Formula & Space group & Theory & Remark & Result & experiment \\
\hline
ScBe4C2N & R-3m & DFT-HSE06 & - & calculated direct gap Eg^dir 2.06 eV & - \\
Cu2CdSiSeS3 & Cm & DFT-HSE06 & - & calculated direct gap Eg^dir 2.09 eV & - \\
Mg5P3I & Pmma & DFT-HSE06 & - & calculated direct gap Eg^dir 2.37 eV; calculated SOC-corrected band gap 2.24 eV & - \\
LiBr & P6_3/mmc & DFT-HSE06 & - & calculated direct gap Eg^dir 6.29 eV & LiBr (Fm-3m): band gap 7.9 eV \\
Cr2RuSb6 & P2_1/c & r2SCAN+rVV10 & - & calculated direct gap Eg^dir 0.30 eV & - \\
SrRuO5 & P2_1/c & DFT-r2SCAN & - & calculated direct gap Eg^dir 0.29 eV & - \\
SrCu3SbO5 & C2/c & DFT-r2SCAN & - & calculated direct gap Eg^dir 0.10 eV & - \\
YCuMgO3 & R3m & DFT-r2SCAN & - & calculated direct gap Eg^dir 3.17 eV & - \\
Sm4Lu2O9 & C2/m & r2SCANh & 4f levels left out & calculated direct gap Eg^dir 5.19 eV; calculated SOC-corrected band gap 4.91 eV & - \\
PtAu2MoO6 & C2/c & DFT-r2SCAN & - & calculated direct gap Eg^dir 0.05 eV & - \\
ThAgSbO & P4/nmm & DFT-HSE06 & - & calculated direct gap Eg^dir 0.33 eV & - \\
RbK2Na6Sb3 & P-3m1 & HSEsol & - & calculated direct gap Eg^dir 1.42 eV; calculated SOC-corrected band gap 1.23 eV; theoretical density 3.23 g/cm³; formation energy ΔEcp relative to the most competing phases 2 meV atom⁻¹ & - \\